Computed values

compound, system, method, remark, thermochemical threshold E_th(0 K) [eV]
gas-phase dissociative electron attachment e⁻ + ZrF2(NMe2) → ZrF2 + NMe2⁻, -, PBE0-D3(BJ)//ωB97X-D3(BJ), not checked against measurements; a ground state's spin is unsure, 3.64
the gas-phase dissociative ionization e⁻ + SiCl3(OCH2CF3) → SiCl3⁺ + OCH2CF3 + 2 e⁻, -, PBE0-D3(BJ)//ωB97X-D3(BJ), not checked against measurements, 12.66
electron-induced heterolysis of gas-phase Co(C2H4) into the Co anion and the C2H4 cation, -, ωB97M-V//ωB97X-D3(BJ), "not checked against measurements; unsure, as CCSD(T) disagrees; a ground state's spin is unsure; spin-contaminated", 10.04
Br atom elimination from SiHBrI upon gas-phase electron capture to leave the SiHI⁻ anion, -, B2GP-PLYP-D3(BJ)//ωB97X-D3(BJ), not checked against measurements, 1.23
"the gas-phase dissociative ionization e⁻ + Mo(C4H6)(CO)3 → Mo(CO)3 + 1,3-C4H6⁺ + 2 e⁻", ligand: butadiene, PBE0-D3(BJ)//ωB97X-D3(BJ), not checked against measurements, 11.01
ionizing electron–CF3CH2 collision producing CF3 + CH2⁺ + 2e in the gas phase, "parent molecule: 2,2,2-trifluoroethyl radical", CCSD(T)//ωB97X-D3(BJ), not checked against measurements, 14.92
gas-phase Cl⁺ formation via e⁻ + YCl → Y + Cl⁺ + 2e⁻, -, ωB97M-V//ωB97X-D3(BJ), not checked against measurements; an atom's spin-orbit lowering may be too small, 18.20
ionizing electron–B(SH)3 collision producing B(SH)2 + SH⁺ + 2e in the gas phase, -, CCSD(T)//ωB97X-D3(BJ), not checked against measurements, 14.62
dissociative electron attachment to gas-phase NiCl2(PH3) yielding Cl⁻ and NiCl(PH3), -, PBE0-D3(BJ)//ωB97X-D3(BJ), not checked against measurements, -0.56
the gas-phase dissociative ionization e⁻ + IrO2 → IrO⁺ + O + 2 e⁻, -, B2GP-PLYP-D3(BJ)//ωB97X-D3(BJ), "not checked against measurements; includes a large, rough spin-orbit shift", 15.24
the gas-phase dissociative electron attachment e⁻ + ZrCl3(Me-amd) → ZrCl3 + Me-amd⁻, "Me-amd: N,N'-dimethylacetamidinato", ωB97M-V//ωB97X-D3(BJ), not checked against measurements, 3.04
dissociative electron capture by La(OH)2 in the gas phase giving La(OH) + OH⁻, -, PBE0-D3(BJ)//ωB97X-D3(BJ), not checked against measurements, 3.54
gas-phase dissociative ionization e⁻ + GaHEt → GaH⁺ + C2H5 + 2 e⁻, -, PBE0-D3(BJ)//ωB97X-D3(BJ), not checked against measurements, 9.66
dissociative electron attachment to gas-phase FeCl2(CO) yielding Cl⁻ and FeCl(CO), -, ωB97M-V//ωB97X-D3(BJ), not checked against measurements, 0.15
electron-impact ion-pair formation from gas-phase COS giving CS⁺ and O⁻, -, B2GP-PLYP-D3(BJ)//ωB97X-D3(BJ), not checked against measurements; spin-contaminated, 17.04
gas-phase electron-impact dissociative ionization e + TiHCl → TiH⁺ + Cl + 2e, -, r2SCAN-D4//ωB97X-D3(BJ), not checked against measurements, 11.70
the gas-phase ion-pair formation e⁻ + MgEtCl → MgCl⁻ + C2H5⁺ + e⁻, -, PBE0-D3(BJ)//ωB97X-D3(BJ), not checked against measurements, 8.90
Rh⁺ + S + 2e⁻ channel of gas-phase RhS electron ionization, -, CCSD(T)//ωB97X-D3(BJ), not checked against measurements; a large triples correction; an atom's spin-orbit lowering may be too small, 10.99
the gas-phase dissociative ionization e⁻ + Ru(C2H4)(CO)2 → Ru(C2H4)(CO) + CO⁺ + 2 e⁻, -, r2SCAN-D4//ωB97X-D3(BJ), not checked against measurements; a ground state's spin is unsure, 16.02
dissociative electron attachment to gas-phase NbF5(NH3) giving NbF4(NH3)⁻ (a weakly bound complex of fragments) + F, -, PBE0-D3(BJ)//ωB97X-D3(BJ), not checked against measurements, 4.72
CoCl2⁺ + OH + 2e⁻ channel in electron ionization of gas-phase CoCl2(OH), -, B2GP-PLYP-D3(BJ)//ωB97X-D3(BJ), not checked against measurements, 12.37
the gas-phase dissociative electron attachment e⁻ + BFI2 → BFI + I⁻, -, PBE0-D3(BJ)//ωB97X-D3(BJ), not checked against measurements, 0.42
gas-phase ion-pair formation e⁻ + Zn(iPr) → Zn⁺ + iPr⁻ + e⁻, -, PBE0-D3(BJ)//ωB97X-D3(BJ), not checked against measurements, 10.02
dissociative electron attachment to gas-phase TiOF2 yielding F⁻ and TiOF, -, PBE0-D3(BJ)//ωB97X-D3(BJ), not checked against measurements, 2.97